Calculated properties

Calculations on F at the Σ9 (114)[1-10] symmetric tilt grain boundary in fcc Rh (one solute atom per 1.23 nm²) with r²SCAN (remark: not checked against measurements; the host has moments that may be an artifact; the fracture surfaces are metastable) yield a segregation energy to the free surface, referenced to a substitutional solute in bulk Rh, most favourable site on either fracture surface (negative favours segregation) of -4.30 eV.